{"formula": "MgInRhO₄", "sg": "P4₁22, No. 91", "case": "at 300 K", "xc": "r2SCAN", "frequency below which heat is carried (50%) [cm-1]": 62, "frequency below which heat is carried (90%) [cm-1]": 121}
{"formula": "Ca₁₂Be₁₇O₂₉", "sg": "F-43m, No. 216", "case": "at 600 K", "xc": "r2SCAN", "lattice thermal conductivity [W/(m K)]": 2.8, "isotopically pure lattice thermal conductivity [W/(m K)]": 2.8, "lattice thermal conductivity in 100 nm grains [W/(m K)]": 2.3, "lattice thermal diffusivity [mm²/s]": 0.90, "isochoric heat capacity [MJ/(m³ K)]": 3.09, "heat capacity weighted anharmonic linewidth percent of frequency": 4.2}
{"formula": "NiRuSbO₆", "sg": "P-31c, No. 163", "case": "at 300 K", "xc": "r2SCAN+U", "lattice thermal conductivity (a) [W/(m K)]": 13, "lattice thermal conductivity (b) [W/(m K)]": 13, "lattice thermal conductivity (c) [W/(m K)]": 7.7}
{"formula": "MnTi2O5", "sg": "C2/c", "xc": "r2SCAN+U", "mean phonon frequency (Mn) [cm-1]": 189, "mean phonon frequency (Ti) [cm-1]": 309, "mean phonon frequency (O) [cm-1]": 427}
{"formula": "Ag₂GeTe₂S", "sg": "Cmc2₁, No. 36", "xc": "r2SCAN+rVV10", "remark": "may be too low, without LO-TO splitting", "highest phonon frequency [cm-1]": 330}
{"formula": "LuZnSn2", "sg": "P4/nmm", "xc": "r2SCAN", "superconducting temperature at other mu star (0.10) [K]": 2.0, "superconducting temperature at other mu star (0.16) [K]": 0.91}
{"formula": "CuInCr₄Se₈", "sg": "F-43m, No. 216", "xc": "r2SCAN+U and HSE06", "largest shear thickness coupling k2 [%]": 0.2, "largest clamped film e31f [C/m²]": 0.09, "largest harvesting figure [GPa]": 0.1}
{"formula": "V₂O₃(OH)₂", "sg": "C2/m, No. 12", "xc": "r2SCAN+U+rVV10", "rms displacement at 298 K (V, a) [Å]": 0.100, "rms displacement at 298 K (V, b) [Å]": 0.074, "rms displacement at 298 K (V, c) [Å]": 0.092, "rms displacement at 298 K (O, a) [Å]": 0.099, "rms displacement at 298 K (O, b) [Å]": 0.084, "rms displacement at 298 K (O, c) [Å]": 0.096}
{"formula": "La₂CuSb₄", "sg": "P-4m2, No. 115", "xc": "PBEsol + spin-orbit coupling", "resistivity at 300 K (a) [μΩ cm]": 18, "resistivity at 300 K (c) [μΩ cm]": 160}
{"formula": "AgGaS2", "sg": "Pna21", "xc": "r2SCAN", "strongest infrared line [cm-1]": 355, "strongest infrared line's intensity [km/mol]": 186, "total infrared intensity [km/mol]": 1075, "highest polar longitudinal frequency [cm-1]": 392}
{"formula": "Sr₂SnSbP", "sg": "P2₁/m, No. 11", "case": "mobile electrons", "xc": "HSE06 + spin-orbit coupling", "Seebeck coefficient at 600 K (doping 1e+18 per cm³) [μV/K]": -425, "Seebeck coefficient at 600 K (doping 1e+19 per cm³) [μV/K]": -235, "Seebeck coefficient at 600 K (doping 1e+20 per cm³) [μV/K]": -100, "Seebeck coefficient at 600 K (doping 1e+21 per cm³) [μV/K]": -75}
{"formula": "gordonite (MgAl₂(PO₄)₂(OH)₂·8H₂O)", "xc": "HSE06", "electronic permittivity": 2.34, "refractive index": 1.53, "birefringence": 0.024, "reflectance below the gap": 0.044, "electronic polarisability [Å³ per formula unit]": 24.3, "observed": "refractive index = 1.543 (gordonite, at 589 nm)"}
{"formula": "YCrO₃ (yttrium chromite)", "sg": "Pnma, No. 62", "case": "at 600 K", "xc": "r2SCAN+U", "cubic forces at classical thermal displacements percent of harmonic": 19, "four phonon percent of heat carrying phonons scattering": 10, "tunnelling percent of conductivity": 12}
{"formula": "TlIO₄ (thallium periodate)", "sg": "I4₁/a, No. 88", "case": "at 300 K", "xc": "r2SCAN", "median free path (heat carriers) [nm]": 7.2, "median speed (heat carriers) [km/s]": 1.3, "median lifetime (heat carriers) [ps]": 4.7}
{"formula": "Ag2ZnSnTe3S", "sg": "Cm", "case": "holes", "xc": "r2SCAN + spin-orbit coupling", "remark": "The undoped crystal's own electrons and holes change the coefficient by 10 μV/K or more up to 10¹⁹ per cm³ at 300 K, up to 10²⁰ at 600 K and up to 10²⁰ at 900 K, and the second set's often at heavier doping and lower temperature too. Those values, of which some even have their sign reversed, hang on the gap, and on giving electrons and holes the same relaxation time. r2SCAN usually makes a gap too narrow. HSE06 gives these bands a gap of 0.39 eV", "highest power factor over relaxation time (with a coefficient of at least 100 microvolt per K, 300 K) [×10¹⁰ W/(m K² s)]": 11}
{"formula": "ZnGeSe₂", "sg": "P3m1, No. 156", "xc": "r2SCAN+rVV10", "isochoric specific heat at 298 K [J/(g K)]": 0.323}